DFT results

LiPdCl4 in P-1 by r2SCAN+rVV10 shifted to the HSE06 gap -> coefficient of direct absorption for 589 nm light 20 per μm
AgZnInF₆ in No. 163, p-type transport by HSE06+SOC (remark: The holes are so heavy that they may hop rather than move in bands, which the calculation assumes) -> maximum S²σ/τ at 300 K 19 ×10¹⁰ W/(m K² s)